Computed values

compound & symmetry & case & method & remark & result \\
\hline
cubic BAs & - & neutral boron antisite on the arsenic site, supercell of 54 atoms, under boron-rich conditions & GGA-PBEsol & doubtful & E$_{f}$ 2.3 eV \\
orthorhombic Cs$_{6}$Cl$_{5}$Br & Cmmm, #65 & neutral missing chlorine atom (site 1 of 3), 24 atoms per supercell & GGA-PBEsol & doubtful & computed max. energy gap near E$_{F}$ 3.664 eV \\
monoclinic In$_{2}$Hf$_{2}$O$_{7}$ & C2/m, #12 & - & GGA-PBE & - & CBM effective mass 0.47 mₑ \\
CuO & P42/mmc & (101) surface, 5.1 Å film & GGA-PBE & - & surface energy σ 0.5 J/m2 \\
CdZrN2 & R-3m & S substituting for N, 1 in 14 & MACE-MPA-0+D3(BJ) (machine-learned potential) & - & energy of substitution -0.5 eV \\
MoW$_{3}$S$_{4}$Te$_{4}$ & - & atomically thin sheet & PBE0@PBE & doubtful & CBM depth below vacuum 4.0 eV \\
GaAl2N3 & P3m1 & Cd substituting for Ga, 1 in 4 & RPBE & - & maximum atom-resolved spin moment 0.293 μ_B \\
SnSeTe & P3m1 & - & r²SCAN & - & electronic density of states near the Fermi level (within about 0.2 eV) 0.443 states/eV per atom; ⟨v$_{F}$⟩ 6.694 10⁵ m/s \\